## Ag2GeTe3 in No. 36
DFT (PBEsol) results
cell volume per atom: 30.3 A^3/atom

## W2CoRu5 in I4/mmm
DFT (PBEsol) results
calculated energy band gap: 0.00 eV

## Pd5Fe4 in No. 139
PBEsol+DMFT results
highest long-lived on-site d-electron moment in the paramagnetic (PM) phase: 2.657 Bohr magnetons
largest instantaneous d-electron local moment: 2.852 Bohr magnetons

## Mg4GeSe3S2 in No. 8
HISS results
conduction-band effective mass: 0.14 m_0